DFT results

Task: estimate the DFT (PBEsol) result for the (11-20) surface of FeCoNi2 (P-3m1) (3.7 Å film).
Answer: surface energy 2.8 J/m²

Q: What does r2SCAN+SOC give for PdAg3(100) (Pmmn, #59) (4.7 Å slab)?
A: The surface energy is 1.1 J/m².